Computed values

Chevrel-phase Mo6YS8, neutral missing S atom (next to 3 Mo and 1 Y), periodic cell with 30 atoms by LDA -> density of states within about 0.4 eV of the Fermi level 0.378 states/eV per atom
ReNbS4 (P-1), substitutional Bi on the Nb site, 1/6 substitution by LDA -> density of states within about 0.4 eV of the Fermi level 0.352 states/eV per atom
In9Ga2Sn (Pmmm) by HISS -> density of states within about 0.4 eV of the Fermi level 0.392 states/eV per atom
MgZr3Ti2 (P4/mmm) by EV93 -> density of states within about 0.4 eV of the Fermi level 1.113 states/eV per atom
covellite CuS (P63/mmc), neutral Cu vacancy (3-fold site), 36-atom cell by HSE06 -> density of states within about 0.4 eV of the Fermi level 0.286 states/eV per atom
Ni2YLaGe4 (C2), substitutional As on the Ge site (site 1 of 4), 1/16 substitution by r²SCAN -> density of states within about 0.4 eV of the Fermi level 0.397 states/eV per atom
CuMo (P4/mmm), substitutional vanadium on the Mo site, 1/16 substitution by mBEEF -> density of states within about 0.4 eV of the Fermi level 0.696 states/eV per atom
Ta2Ti8C5 (P-1), neutral missing Ta atom, periodic cell with 30 atoms by r²SCAN -> density of states within about 0.4 eV of the Fermi level 0.591 states/eV per atom
Al5Cu2NiRu6 (P4mm), substitutional Fe on the Ru site (site 3 of 6), doped with 8.33% iron by r²SCAN (remark: doubtful: the cells may be in different spin or electronic states, so their differences needn't come from the stated change) -> density of states within about 0.4 eV of the Fermi level 0.692 states/eV per atom, net spin moment of the cell 9.578 μB
W4NbCN4 (P3m1) by rev-vdW-DF2 -> density of states within about 0.4 eV of the Fermi level 0.389 states/eV per atom
Ti12Zr6O (R-3m), neutral H in an interstitial position, periodic cell with 38 atoms by HSE06 -> density of states within about 0.4 eV of the Fermi level 0.686 states/eV per atom
Co8Fe (C2/m) by HSE06 -> density of states within about 0.4 eV of the Fermi level 0.333 states/eV per atom, spin polarisation near the Fermi level -41.98 %, largest spin moment on one atom 3.278 μB
NiFeZr4 (I422) by r²SCAN-L -> density of states within about 0.4 eV of the Fermi level 1.128 states/eV per atom
Ga3Al2P2Sb3 (R3m), neutral Ga-on-Al antisite (next to 3 P and 1 Sb), 30-atom cell by r²SCAN+SOC (remark: doubtful: the average over energy may be far from the value at the Fermi level itself, and can even change the other way) -> density of states within about 0.4 eV of the Fermi level 0.028 states/eV per atom
Ti5ZnAl2 (C2/m) by HSE06 -> density of states within about 0.4 eV of the Fermi level 0.681 states/eV per atom
NiTeO (P4/nmm) by r²SCAN -> density of states within about 0.4 eV of the Fermi level 0.653 states/eV per atom